* Nb2Ni2GeSi (Pmc21), (010) surface, 7.1 Å film: HSE (remark: doubtful: it includes the strain energy of another functional's geometry) E_surf 2.6 J/m2
* Zn₂Rh₂Sr (I4/mmm, #139): GGA-PBEsol formation energy per atom -0.3 eV atom⁻¹
* SrAs₂S₆ (P3̄1m, #162): TM formation energy per atom -0.4 eV atom⁻¹
* Sc₅As₄Se (I4/m, #87): HISS calculated band gap 0.0 eV
* Pd₅Ti₃ (P4/mmm, #123), Be dopant on a Pd site (next to 2 Pd and 8 Ti), 5% Be: GGA-PBEsol DOS within ~0.4 eV of E_F 0.738 states/eV per atom
* PdZr₆Te₂ (P6̄2m, #189), (101̄0) surface, 20.0 Å film: GGA-PBEsol DOS within ~0.2 eV of E_F 0.935 states/eV per atom
* GaAlBAs3 (Cm), neutral B interstitial, 36-atom cell: DD-r2SCANH calculated gap between the highest occupied and lowest unoccupied levels 0.000 eV
* UBaTe₄ (C2/m, #12): LDA (remark: doubtful) magnetization M 0.3 μB per atom